First-principles data

We ran r²SCAN on Pt6PbAl (P4/mmm) and found that its density of states within about 0.2 eV of the Fermi level is 0.508 states/eV per atom, its shear modulus (Hill average) is 64.30 GPa, its Young's modulus (Hill average) is 175.1 GPa, its elastic constant C11 is 281.6 GPa, its elastic constant C12 is 189.5 GPa and its elastic constant C13 is 168.0 GPa.
We ran PET-MAD-S 1.6 (machine-learned potential) on Hf₄NbC₄ (I4/m) ((001) in-plane biaxial strain of -3%) and found that its volume is 12.8 Å³/atom.